Calculated properties

1. monoclinic Cu₂TcO₃ (C2/m): r²SCAN+rVV10 crystal density 6.36 g/cm³, atomization energy per atom 4.91 eV per atom
2. orthorhombic barium monoferrite (Ama2): PET-OMat, harmonic (on a structure that the potential relaxed and DFT didn't) wavenumber of the lowest-lying q = 0 optical phonon computed with an ML potential (negative for an unstable mode) -46 cm-1, highest Γ-point phonon frequency without LO-TO splitting (machine-learning potential) 730 cm-1, phonon ω_min over cell-doubling q (ML potential, < 0 if imaginary) -2 cm-1, imaginary soft-mode frequency from an ML potential (most negative value, 0 if none) -46 cm-1, maximum phonon frequency (machine-learning potential) 744 cm-1
3. monoclinic Rb₂ThBr₆ (P2₁/c): r²SCAN+rVV10 crystal density 4.37 g/cm³, atomization energy per atom 3.90 eV per atom
4. tetragonal La₂Co₂Ni₂P₃ (I-4m2): r²SCAN magnetic moment per atom 0.00 μ_B/atom
5. IrTaO4 (Imma): r²SCAN crystal density 10.91 g/cm³, formation energy with respect to competing phases 129 meV per atom, atomization energy per atom 6.44 eV per atom
6. rhombohedral ScAl₄CON₃ (R3m): HSE calculated band gap 2.15 eV
7. K2CrS2F4 (C2/m): r²SCAN+rVV10 magnetic moment per atom 0.00 μ_B/atom
8. trigonal K₂PoO₃ (P31m): HSE heat of formation -1.26 eV per atom